Simulation summary

| Formula | Case | Theory | Remark | Result |
|---|---|---|---|---|
| suspended 6-cation-layer-thick TiO₂ membrane cut parallel to the (101) plane of anatase (I41/amd) | 2×1 surface cell, unpassivated surfaces, 2 Al_Ti and 1 V_O per 39 Å² supercell, dopants in the first (outermost) cation layer | r2SCAN+rVV10 | not checked against measurements | effective coordination number averaged over Al sites 4.4; average length of the bonds formed by aluminum 1.829 Å; average Bader charge of Al 2.49 e; shortest interatomic distance d(Al–Al) 2.71 Å; closest Al-to-O-vacancy distance 2.20 Å; average change in bond vectors far from the dopants 0.01 Å |
| slab model of the monoclinic ZrO₂ (111) surface (P21/c, free-standing, 6 cation layers) | bare, doped with 1 Al for Zr and 1 interstitial H per 49 Å² cell, dopants in the middle layers | r2SCAN+rVV10 | not checked against measurements | effective coordination number averaged over Al sites 5.8; average length of the bonds formed by aluminum 1.946 Å; average Bader charge of Al 2.52 e; shortest Al–H distance 2.26 Å; average change in bond vectors far from the dopants 0.04 Å |